Simulation summary

When hydrogen at an interstitial site in 2H-MoS2 (#194) (μ_tot(q = 0) = 1 μB, μ_tot(q = -1) = 0 μB) is calculated with DFT-r2SCAN (remark: such values missed their lab check), the photoluminescence linewidth at 0 K for recombination of a valence-band hole with the defect in charge state -1 is 0.10 eV.
We ran dielectric-dependent r²SCAN hybrid on r²SCAN geometries on oxygen on the carbon site at the undissociated 60° dislocation in C (#227) (Burgers vector 1/2⟨110⟩, line along ⟨110⟩, glide plane (111), core structure: glide set, with a 5/7 ring and its core atoms paired along the line, one defect per 10.1 Å of line) (remark: the same calculation in r2SCAN missed its lab check in Si) and found that its binding energy to the dislocation in charge state 0 (positive = attractive) is 4.51 eV.
We ran HSE06 on r²SCAN geometries on cadmium-doped BAs (F-43m) with a dopant concentration of 5.7×10²⁰ atoms/cm³ (1.56% of the boron replaced) (periodically repeated neutral dopants, lattice constants fixed at the undoped r2SCAN values, no SOC) (remark: not checked against measurements; its carriers are neither clearly free nor bound) and found that its CBM shift upon doping, with host-core alignment is 0.031 eV, its spectral weight PKm(k) of the conduction band edge state is 97 % and its Cd share of the CB edge is 0.9 %.
When carbon replacing oxygen in baddeleyite (ZrO2) (3-fold O site, q = -2) is calculated with DFT-HSE06, the d(C–Zr) to the closest Zr atom is 2.01 Å, the C–Zr stretching force constant for the nearest Zr atom is 14.5 eV/Å², the distance between C and its 2nd closest neighboring Zr atom is 2.04 Å, the k_stretch(C–Zr) for the 2nd closest Zr atom to C is 12.0 eV/Å², the C–Zr distance (3rd nearest Zr atom) is 2.08 Å and the C–Zr bond-stretching force constant k (3rd closest Zr atom) is 9.6 eV/Å².
We ran DFT-r2SCAN on TiN (#225) (under equibiaxial tensile strain in the (110) plane, relaxed along the normal) (remark: run without spin, though a magnetic state lies lower at the highest stress; past the first instability in r2SCAN) and found that its separation of the titanium–nitrogen neighbours most extended by the load when biaxially strained by 8% is 2.285 Å.
When the ligand transfer F* + Sn(acac)2 → acac* + SnF(acac), which hands acac to the added Zn atom (originally bonded to 5 F) on (110) surface of ZnF2 with one extra ZnF2 unit (lateral cell area of 1.65 nm²) is calculated with ωB97M-V//r²SCAN+rVV10 (remark: r2SCAN+rVV10 missed its lab check on barriers; a higher saddle may lie on the way; a lower path may exist; a more strongly bound state lies off this path; the saddle covers only a later part of the step), the overall energy barrier, desorption included (largest energy rise from any state to any later state) is 1.03 eV.
When a 3-atom Re cluster on bare monoclinic HfO2(-111) (unreacted with the surface) is calculated with rev-vdW-DF2 (remark: the same calculation in r2SCAN+rVV10 missed its lab check; rests on an intact structure that is metastable against reacting with the surface; the flat form isn't level), the energy difference between heaped or upright and flat-lying structures (former minus latter) is 0.26 eV.
We ran r²SCAN+rVV10 on the band of the C-C stretch of CH bonded to two C and Ru (mixed with the bend of CH bonded to two C and Ru; the lower in wavenumber of 2 such; 5 modes per cell) at the reacting site after the step Ru(EtCp)2 → C14H17Ru* + H* (Ru(EtCp)2 dissociates at a C-H bond of an ethyl's CH3) on clean Ir(111) (lateral cell size 1.0 nm²) (remark: the product may have lower forms) and found that its bond length averaged over the stretching bonds is 1.430 Å, its Cartesian interatomic force constant along the bond is 27.5 eV/Å² and its relative contribution of the named vibration to the band is 47 %.
We ran optB86b-vdW on r²SCAN geometries on vacancy-assisted zinc migration in TaN (#187) (N sublattice, paired with V_N, rich limits at the elemental references or the onset of spontaneous vacancy formation, other compounds not considered) (remark: the same calculation in r2SCAN missed its lab check; may not be converged with the cell's size; diffusion in real samples may be far faster) and found that its Ea for diffusion, equilibrium cv, Ta-rich is 4.91 eV and its Ea for diffusion, equilibrium cv, N-rich is 7.58 eV.
We ran RPBE on r²SCAN geometries on dissolved Be in Ta2N (P-31m) (rich limits set by the pure elements or spontaneous vacancies, ignoring other compounds) (remark: the same calculation in r2SCAN missed its lab check) and found that its activation energy for Ta-vacancy-mediated diffusion at equilibrium under Ta-rich conditions, referenced to the most stable site is 6.12 eV and its equilibrium activation energy for diffusion by the Ta vacancy mechanism, relative to its most stable site (N-rich limit) is 3.69 eV.
We ran LAK with a full core hole on r²SCAN geometries on an O atom (neighbours Ga at 2.13 Å (which has 6 O), In at 2.14 Å (6 O), In at 2.18 Å (7 O), In at 2.23 Å (6 O)) in In-Ga-O in the amorphous phase (In:Ga at. ratio 2:1) (pristine structure from quench run 2, 1 eV line broadening, absolute energy scale set by the measured peak of ZnO) (remark: such values missed their lab check; a learned potential made the glass) and found that its O K-edge absorption threshold (taken at a cross-section of 0.25 Mb) is 531.73 eV, its intensity-weighted mean energy of the O K-edge absorption (528–548 eV) is 538.39 eV, its energy position of peak 1 of 3 in the O K-edge X-ray absorption near-edge structure is 533.5 eV, its O K-edge NEXAFS peak energy (2nd peak out of 3) is 538.6 eV and its hν at O K-edge XAS peak 3 of 3 is 540.2 eV.
When an O atom (bonded to 2 Ga and 1 Zn; 2.90 Å from the defect) at an O vacancy (charge +2; the missing O was bonded to 2 Ga and 1 Zn; nearest metals Zn at 2.0 Å, Ga at 2.2 Å, Ga at 2.9 Å, Zn at 3.3 Å and Ga at 3.5 Å) in amorphous Ga-Zn oxide (Ga:Zn = 1:1) is calculated with HSE06 on r²SCAN geometries (remark: such values missed their lab check; a learned potential made the glass), the C_Q(¹⁷O) is 5.33 MHz.
When hydrogen at an interstitial site paired with a missing silicon atom in α-quartz SiO2 (#154) (μ_tot(q = -1) = 0 μB, μ_tot(q = -2) = 1 μB) is calculated with DFT-HSE06 (remark: a lower electronic state was found; one charge is never the lowest (negative U); such energies were too low in their lab check), the optical ionization energy (vertical) for electron detrapping from charge -2 is 6.34 eV and the Eem^vert (h⁺ capture, initial q = -2) is 1.48 eV.
We ran r²SCAN+rVV10//rev-vdW-DF2 on the Ru(CH3)Cl(CO)3 adsorbate on the Al/Ru-terminated RuAl(110) facet (remark: the same calculation in rev-vdW-DF2 missed its lab check; the slab's lower magnetic state isn't used) and found that its E_form (ref. Ru(s), CH4(g), H2O(g), HCl(g), H2(g)) is 2.25 eV.
We ran DFT-r2SCAN on an O atom (bonded to 1 Ga and 2 Zn; 3.17 Å from the defect) at an O vacancy holding two H (charge 0; as two H on metals; the missing O was bonded to 1 Ga and 2 Zn; nearest metals Ga at 1.9 Å, Zn at 1.9 Å, Zn at 2.1 Å, Zn at 3.1 Å and Ga at 3.3 Å) in amorphous In-Ga-Zn oxide (In:Ga:Zn = 1:1:2) (remark: not checked against measurements; a learned potential made the glass; with the core hole its sign may differ) and found that its initial-state contribution to the O 1s binding energy shift from the average over O atoms in the defect-free film is -0.18 eV and its initial-state contribution to the O 1s binding energy shift, referenced to the same atom with no defect present is 0.03 eV.
We ran RPBE//rev-vdW-DF2 on the reaction SiH3CH3* → CH3* + SiH3* on Si-terminated PtSi(011) (axes b < a < c) precovered with 6.3 Cl per nm² (simulation cell of 1.58 nm² in the surface plane) (remark: the surface itself rearranges; only an estimate, as no saddle converged) and found that its Ea of the reverse step, with the products adsorbed apart as the reference is 1.73 eV.
We ran DFT-r2SCAN on the Cl-Cl pair (Cl on Mo's site) in Mo (Im-3m) (108-site supercell, 2.59 Å apart, on lattice sites 2.73 Å apart, sharing no host neighbours) (remark: this method missed its lab check on indium's pairs in Cu and Ag) and found that its Eb (positive if bound) is 1.086 eV.
When a-InGaZnO (In:Ga:Zn = 3:1:1) with one O atom replaced by Cl (in place of an O atom that had three In neighbors at 2.06, 2.06 and 2.17 Å, Fermi level at the bottom of the conduction band, with 1/2 Cl2 and 1/2 O2 as references) is calculated with HSE06 (relaxed in HSE06) (remark: a learned potential made the glass; not checked against measurements; one site in one model), the charged-state formation energy (q = +1) is 0.81 eV.
When the gas-phase oxidative addition of H2O to MoBr4 to form MoH(OH)Br4 is calculated with PBE0-D3(BJ)//ωB97X-D3(BJ) (remark: the same calculation in ωB97M-V missed its lab check on transition metals' reaction enthalpies; a species has a lower, rearranged form; the path may end in a higher isomer of the product), the ΔH_rxn at 298 K is 107.0 kJ mol⁻¹.
We ran rev-vdW-DF2 on the reaction HCOOH* + O* → HCOO* + OH* on Ru(10-15) precovered with 8.9 O per nm² (1.35 nm² cell) (remark: not checked against measurements; the layer rearranges into a higher form than its reference, and a lower one may exist; the search may have missed a lower arrangement of the layer) and found that its reaction energy at infinite separation of the adsorbed species is -0.85 eV.
We ran DD-PBE0 on HSE06 geometries on hydrogen at an interstitial site paired with zirconium replacing aluminum in alpha-Al2O3 (charge -1, spin 1/2, about C1 symmetry, nucleus: Al with 6 O at 1.83 to 1.98 Å, 3.66 Å from the atom with the most spin) and found that its aluminum-27 nuclear quadrupole coupling eQV_zz/h is -3.20 MHz and its N↑ − N↓ in the atom's Voronoi cell is 0.002 electrons.
We ran r²SCAN+rVV10 on CaTiO3 (perovskite, 8 f.u. cell, 2 Na in place of Ca, 2 Nb in place of Ti) (one SQS realization, zero-stress geometry, s.g. P1) (remark: not checked against measurements) and found that its effective CN of Ca atoms is 7.7, its maximum calcium offset with respect to its site in the ideal structure is 0.33 Å, its average Ti–ligand bond length is 1.948 Å, its smallest nearest-neighbor distance around Ti is 1.831 Å, its effective CN of Ti atoms is 5.7 and its maximum titanium offset with respect to its site in the ideal structure is 0.14 Å.
When an additional Ta atom in organosilicate glass (SiCOH) with a 25% fraction of CH2 bridging groups (charge q = 0, average of all cells) is calculated with DFT-r2SCAN (remark: the glass is a bond-switching model), the QTAIM charge of Ta at the transition state of migration is 1.35 e, the total spin moment at the transition state (TS) of the hop is 1 μB, the minimum Ta–neighbour separation at the saddle point of the migration path is 1.87 Å and the strain energy of the glass at the transition state of migration is 7.19 eV.
We ran rev-vdW-DF2 on solid Fe(C10H14O2)(CO)3 (C10H14O2 has SMILES CC(=O)OC1=CC(C)(C)CC=C1) (2 formula units per primitive cell of the P-1 molecular crystal) (remark: this method missed its lab check on differences between like compounds; melting and decomposition are ignored; this method overstates metal-organics' vapor pressures, on average over tenfold; this functional's sublimation energies depend on the pseudopotentials) and found that its decadic logarithm of the saturation pressure p_sat in Pa at 25 °C is -0.9, its decadic logarithm of the saturation pressure p_sat in Pa at 75 °C is 1.6, its decadic logarithm of the saturation pressure p_sat in Pa at 125 °C is 3.5 and its T_sub(P_vap = 1 Torr) is 360 K.
We ran DD-r²SCAN on Mg on Zn's site next to a vacancy of In in InGaZnO4 (P2/m) (with its cations ordered, on the In site with 6 O neighbours at a mean 2.19 Å, net spin 2 μB at charge -1 and 1 μB at charge -2) (remark: the same atoms are lower as another defect; from an extrapolated curve; such barriers missed their lab check, and real ones can be far lower) and found that its classical activation energy for electron capture at charge -1, from the CC diagram is 0.11 eV and its ΔEb for hole capture, q = -2 (classical, from potential energy curves along the configuration coordinate) is 0.18 eV.
When antipolar orthorhombic (Pbca) Hf0.75Zr0.25O2 with Ga on 6.25% of the cation sites and compensating vacancies on 1.56% of the O sites (stress-free, one quasi-random Hf23Zr7Ga2O63 cell) is calculated with r²SCAN+rVV10, the V per cation is 32.86 Å3.
We ran r²SCAN+rVV10 on the band of the in-plane vibration of H bonded to three Rh (the higher in wavenumber of 2 such; one mode per cell) at the reacting site after the step N2H4 → NHNH2* + H* (N2H4 dissociates at a bond to H) on bare Rh(111) (1.0 nm² cell) (remark: not checked against measurements; the product may have lower forms) and found that its out-of-plane IR intensity per cell is 0.0 km/mol.
When the gas-phase metathesis of Ir(CH2CHCH2)(CO)3 with SiH3N(CH3)2 to form Ir(N(CH3)2)(CO)3 and SiH3CH2CHCH2 is calculated with CCSD(T)//ωB97X-D3(BJ) (remark: not checked against measurements), the ΔH_rxn at 298 K is 84.8 kJ mol⁻¹.
We ran r²SCAN+rVV10 on the band of the antisymmetric deformation of CH3 bonded to C (mixed with the scissor of CH2 bonded to C and N; 2 modes per cell) at the reacting site after the step N-Hf(NH2)(NEtMe)2* + NH3 → N-Hf(NH2)2(NEtMe)* + HNEtMe (earlier: Hf(NEtMe)4 binds at N-H and loses NEtMe as HNEtMe, then NH3 replaces the grafted group's NEtMe with NH2, releasing HNEtMe) on β-Si3N4(0001) with 6.0 NH2/nm² and 6.0 NH/nm² (lateral cell size 1.5 nm²) (remark: not checked against measurements; the product may have lower forms) and found that its out-of-plane IR intensity per cell is 4.4 km/mol.
When the breaking of the germanium–oxygen bond of Ge(OH)F2-OSiH3, a cluster mimicking the oxide formed from SiGe, by the F⁻ ion in water (associative pathway, 3 additional explicit waters, etchant concentration 1 mol/L) is calculated with ωB97M-V/SMD//B3LYP-D4 (remark: this method missed its lab check), the ΔE_elec of the adduct intermediate Int3 vs. separated reactants is -85.4 kJ mol⁻¹, the electronic energy of the fourth saddle point (hydrogen transfer) measured from the separated-reactant limit is -86.8 kJ mol⁻¹, the IM4 adduct electronic energy relative to the sum of the isolated reactant energies is -106.6 kJ mol⁻¹, the Eel(TS5, Ge–O cleavage) − Eel(separated reactants) is -98.8 kJ mol⁻¹ and the electronic energy ΔE of the product complex referenced to the free reactants is -111.5 kJ mol⁻¹.
When an O atom (neighbours Zn at 1.94 Å (which has 4 O), Ga at 1.98 Å (5 O), Zn at 2.08 Å (4 O), Ga at 2.15 Å (5 O); 2.52 Å from the defect) at an O vacancy (charge +2; the missing O was bonded to 1 In and 2 Zn; nearest metals Zn at 2.0 Å, In at 2.0 Å, Zn at 2.1 Å, Ga at 3.5 Å and In at 3.7 Å) in amorphous In-Ga-Zn-O (In:Ga:Zn = 1:2:1) (broadening width 1 eV, energies corrected to reproduce the experimental peak in ZnO) is calculated with r²SCAN with half a core hole (remark: not checked against measurements; a learned potential made the glass; includes a lasting rearrangement of the glass), the peak absorption cross section at the oxygen K edge (1st peak out of 2) is 1.49 Mb and the O K-edge XAS intensity at the top of peak 2 of 2 (as a cross section) is 0.92 Mb.
When the etch step H2O2(g) → H2O (near the surface, with no covalent bond to it) + O (on the site's own Si and its neighbour H), with the surface's Si-H parted (the first reaction of H2O2 near the Si-Si back bond of (*Si)(*SiH)2SiH) on Si(110) with a single hydrogen atom chemisorbed on each first-layer silicon atom (periodic slab with a lateral area of 1.25 nm²) is calculated with HSE06-D3(BJ)//r²SCAN+rVV10 (remark: r2SCAN+rVV10 missed its lab check on barriers; another bond may react more easily), the activation barrier relative to the adsorbed reactants is 1.21 eV, the relative TS energy (separated reactants = 0) is 1.03 eV, the reverse barrier height is 5.46 eV and the ΔE‡_overall (maximum of Ej − Ei with state j after state i) is 1.21 eV.